r²SCAN+rVV10 predicts that the reaction [C5H7O2]* + MoCl5 → Cl* + [C5H7O2]MoCl4* at a full inhibitor layer of acetylacetone (enol) (bound by Hacac → C5H7O2* + ½ H2; 3.4 per nm²) on clean TiN(100) (lateral cell area: 1.78 nm²) (remark: not checked against measurements; other bonds change too) has an adsorbed-product state energy with respect to the isolated reactants of -1.49 eV. optB88-vdW//rev-vdW-DF2 gives Rh(CH2CHCH2)(CO)2_ads + H_ads → Rh(CO)2_ads + CH3CHCH2_ads over MnP-type RhSi(011) with Si termination (cell axes b < a < c) (remark: this method puts whole depositions too far uphill) a ΔrE for separately adsorbed species of -0.56 eV. rev-vdW-DF2 gives the H-transfer step from adsorbed CH3C(N)NH to the Co(0001) surface, CH3C(N)NH* → CH3C(N)N* + H* (remark: not checked against measurements) a ΔrE for separately adsorbed species of -0.01 eV. HSE06-D3(BJ)//r²SCAN+rVV10 gives the reaction O-H* + HfI4 → O-HfI3* + HI at a full inhibitor layer of bis(dimethylamino)dimethylsilane (bound by SiMe2(NMe2)2 + H* → SiC4H12N* + C2H7N; 2.1 per nm²), less one molecule per cell, on amorphous SiO2 with 4.1 OH/nm² (lateral cell area: 1.45 nm²) (remark: not checked against measurements; one patch of a glass that a learned potential made; the reference layer relaxed to a lower form; the slab has a lower form) an adsorbed-product state energy with respect to the isolated reactants of -0.68 eV. RPBE//rev-vdW-DF2 gives the H-transfer step from adsorbed BHF2 to the Mo(111) surface, BHF2* → BF2* + H* (remark: not checked against measurements) a ΔrE for separately adsorbed species of -0.12 eV. r²SCAN+rVV10//rev-vdW-DF2 predicts that H abstraction from adsorbed cyclo[CH2CH2CH2CH2CH2CH2CH2CH2] giving adsorbed cyclo[CH2CH2CH2CH2CH2CH2CH2CH] and adsorbed H on Al-terminated θ-CuAl2(001) (remark: not checked against measurements) has a ΔrE for separately adsorbed species of 0.45 eV. rev-vdW-DF2 gives the reaction PF2O* → PF2* + O* on Pt(111) (remark: not checked against measurements) a ΔrE for separately adsorbed species of 0.78 eV. optB88-vdW//r²SCAN+rVV10 predicts that the reaction Hf(NEtMe)4 → HfC12H32N4(H)* (in which the surface's O-H bond parts, with what it took from the surface in brackets; Hf(NEtMe)4 = tetrakis(ethylmethylamido)hafnium) at a full inhibitor layer of butanethiol (bound by BuSH + OH* → C4H9S* + H2O; 3.3 per nm²) on amorphous HfO2 with 6.7 OH/nm² (lateral cell area: 1.19 nm²) (remark: not checked against measurements; one patch of a glass that a learned potential made) has an adsorbed-product state energy with respect to the isolated reactants of -1.71 eV. rev-vdW-DF2 predicts that the formation of AlCl* and CH3CH(CH2)CH3* from Al(CH3CH(CH2)CH3)Cl* on the Al3Ta(110) surface terminated by aluminum (remark: this method puts whole depositions too far uphill) has a ΔrE for separately adsorbed species of 0.67 eV. optB88-vdW//rev-vdW-DF2 predicts that the F-transfer step from adsorbed WO2F2 to the W(110) surface, WO2F2* → WO2F* + F* (remark: this method puts whole depositions too far uphill) has a ΔrE for separately adsorbed species of -0.15 eV. r²SCAN+rVV10//rev-vdW-DF2 gives the reaction C2H5* → CH3CH* + H* on Mo/Si-terminated tetragonal MoSi2(110) (remark: not checked against measurements) a ΔrE for separately adsorbed species of -0.11 eV. rev-vdW-DF2 predicts that Al(C2H5)3I dissociation into Al(C2H5)2I and C2H5 on the Al-terminated (110) surface of γ-TiAl (remark: this method puts whole depositions too far uphill) has a ΔrE for separately adsorbed species of -0.39 eV. optB88-vdW//r²SCAN+rVV10 predicts that the reaction SiMe2(nOct)(NMe2) → SiMe2(nOct)* + NMe2* (SiMe2(nOct)(NMe2) = (dimethylamino)dimethyl(octyl)silane) on bare (0001) face of ruthenium (lateral cell area: 1.57 nm²) (remark: not checked against measurements) has a ΔE, separated reactants → adsorbed products, annealed surface of -2.41 eV. r²SCAN+rVV10//rev-vdW-DF2 gives the elementary reaction Ta(CH3)(NH)Cl2* + H* → Ta(NH)Cl2* + CH4* on ε-TaN(10-11) with N termination (remark: this method puts whole depositions too far uphill) a ΔrE for separately adsorbed species of 0.32 eV. r²SCAN+rVV10 predicts that the reaction Si-H* + SiH3Cl → Si-SiH3* + HCl on H-passivated Si(110) with a single H bonded to every outermost Si atom (lateral cell area: 1.25 nm²) (remark: not checked against measurements) has an adsorbed-product state energy with respect to the isolated reactants of 0.57 eV, a reaction energy between isolated reactants and isolated products of 0.72 eV and an energy required to desorb the gaseous product of 0.15 eV. optB88-vdW//r²SCAN+rVV10 predicts that the reaction MoCl5 → MoCl4* + Cl* at a full inhibitor layer of trimethoxy(propyl)silane (bound by Si(nPr)(OMe)3 → SiC5H13O2* + CH3O*; 1.3 per nm²) on bare TiSi2(001) in the C54 phase (lateral cell area: 1.57 nm²) (remark: not checked against measurements; other bonds change too; the inhibitors move aside, over an unknown barrier; the slab has a lower form) has an adsorbed-product state energy with respect to the isolated reactants of -5.33 eV.